Computed values

## V_O in a stack of (010) m-HfO2 between (001) TiN electrodes, in monoclinic HfO2, 4.4 Å from the outermost electrode layer at interface 1, site with 4 Hf nearest neighbours, areal density 9.4×10¹³ cm⁻²
DFT-r2SCAN results
remark: one site in one model; not checked against measurements
ΔEf at the gate-electrode Fermi level, O2 molecules as reference: 6.23 eV
scavenging energy to move this site's O into the electrode (negative if favourable), on an inner site of the electrode's N, which is pushed towards the interface or into it: 6.32 eV
O scavenging energy, site to pre-existing electrode N vacancy (negative if favorable): 1.67 eV
E(O moved to nearer interface) − E(O at this site): 0.11 eV